Computed values

* bare α-quartz SiO2(0001), closed by siloxane bridges, etch step (*O)4Si + HF(g) + NH3(g) → (*O)3SiF + *OH + NH3(g) (HF breaking the Si-O back bond, with NH3 as the proton's relay), 1.44 nm² cell: RPBE//r2SCAN+rVV10 (remark: not checked against measurements) pre-reaction coadsorption energy of the two molecules (negative values indicate binding) -0.42 eV, ΔE_rxn (separated reactants → separated products, best site found) -0.88 eV